DFT results

Task: estimate the rev-vdW-DF2//r²SCAN+rVV10 result for the reaction Zn-O-H* + ZnEt2 → Zn-O-ZnEt* + C2H6 (next cycle's ligand exchange; following O-H* + ZnMe2 → O-ZnMe* + CH4 and then O-ZnMe* + H2O → O-Zn(OH)* + CH4; the grafted Zn is bonded to one O and one OH of the surface) on α-cristobalite SiO₂(101) slab with 4.9 single Si–OH groups per square nanometer of surface (A_cell = 1.63 nm²) (remark: not checked against measurements; the reference surface relaxed to a lower form).
Answer: E_ads before reaction (negative = bound) -0.57 eV, energy of the separated products relative to the separated reactants -1.09 eV, reaction energy ΔE from non-interacting reactants to adsorbed products, desorption not included -1.09 eV and desorption energy of the gas-phase product 0.01 eV